{"compound": "rock-salt ZnO", "space_group": "No. 225", "method": "MACE-MPA-0 (machine-learned potential)", "relative energy vs. the wurtzite polymorph [meV atom⁻¹]": 137.9}
{"compound": "HfZrO4", "space_group": "No. 115", "system": "uniaxially strained by +1.6% along [110]", "method": "HSE06@PBE", "theoretical band-gap energy [eV]": 6.16}
{"compound": "MgAgZn2", "space_group": "No. 225", "method": "PET-OMat-S (machine-learned potential)", "C11 [GPa]": 61.28, "C12 [GPa]": 72.11, "C44 [GPa]": 50.52}
{"compound": "YLuO3", "space_group": "No. 11", "method": "DFT (PBEsol)", "static dielectric constant ε0": 18.8}
{"compound": "Mg3ZnS4", "space_group": "No. 12", "method": "DFT-LDA", "remark": "doubtful", "directional harmonic mean hole mass ⟨1/mh*⟩⁻¹ [m_0]": 0.710}
{"compound": "Mo2Ag2Cu", "space_group": "No. 107", "method": "DFT (PBEsol)", "theoretical band-gap energy [eV]": 0.00}
{"compound": "Sc2V3BiO9", "space_group": "Cmc21", "method": "PBE+U", "lattice parameter a [Å]": 10.35, "unit cell dimension b [Å]": 5.960, "unit cell dimension c [Å]": 12.09}
{"compound": "GaBNP", "space_group": "No. 187", "system": "-2.4% isotropic strain within the (0001) plane", "method": "CHGNet 0.3.0+D3(BJ) (machine-learned potential)", "ΔE vs. the undeformed cell [meV atom⁻¹]": 24.70, "direction-averaged in-plane stress σip (positive for tension) [GPa]": -11.88}
{"compound": "Cu2BaO2", "space_group": "No. 141", "method": "MACE-MPA-0 (machine-learned potential)", "formation energy [eV atom⁻¹]": -1.43}
{"compound": "bcc Fe", "space_group": "No. 229", "system": "+2.4% strain along the [001] axis, no transverse cell relaxation", "method": "EAM (force field)", "ΔE vs. the undeformed cell [meV atom⁻¹]": 5.195, "uniaxial stress (tension positive) [GPa]": 6.017}
{"compound": "Pb2SiC", "space_group": "Cm", "method": "LAK", "remark": "doubtful: it includes the strain energy of another functional's geometry", "formation energy [eV atom⁻¹]": 0.55}
{"compound": "Hf2TiMoC4", "space_group": "C2/m", "system": "-1.5% uniaxial strain along [010]", "method": "PET-OMAD-S (machine-learned potential)", "mean atomic volume [A^3/atom]": 11.0}
{"compound": "In2ScAlN4", "space_group": "No. 82", "method": "DFT (PBEsol)", "directional harmonic mean hole mass ⟨1/mh*⟩⁻¹ [m_0]": 3.525}
{"compound": "Ni8GeSi7", "space_group": "No. 6", "method": "DFT (PBE)", "formation energy [eV atom⁻¹]": -0.47}
{"compound": "BaAg2As2", "space_group": "No. 139", "system": "uniaxially strained by +3% along [100]", "method": "PET-MAD-S 1.6 (machine-learned potential)", "ΔE vs. the undeformed cell [meV atom⁻¹]": 4.854, "uniaxial stress (tension positive) [GPa]": 2.181}
{"compound": "Co2Ni2GeSi3", "space_group": "Pm", "system": "-0.5% biaxial strain in the (001) plane", "method": "optB86b-vdW", "mean atomic volume [A^3/atom]": 12.1}